According to r²SCAN, Ru2Rh4Pt3 (space group C2/m) has a reflectivity at 450 nm of 76 %, a reflectivity at 550 nm of 79 %, a reflectivity at 633 nm of 80 % and a reflectivity at 650 nm of 80 %. Experiment gives Ni0.4Co0.6 (alloy, fcc, Fm-3m) a saturation magnetisation of 1.4 T. According to r²SCAN, Co$_{3}$Ni$_{2}$ (space group R$\bar{3}$m, no. 166) has a magnetic polarization J of 1.52 T and a spin polarisation at the Fermi level of -70 %. According to r²SCAN, Cr$_{2}$N (space group I4$_{1}$/amd, no. 141) has a wavelength of the reflectance dip of 410 nm and a dip reflectivity R$_{dip}$ of 39 %. According to r2SCAN+SOC, K$_{2}$Sn$_{2}$O$_{3}$ (space group I2$_{1}$3, no. 199) has a spin splitting ΔE$_{VB}$ of 0.00 meV, a CB spin splitting of 100 meV and a k-linear conduction-band spin-splitting coefficient of 0.77 eV Å.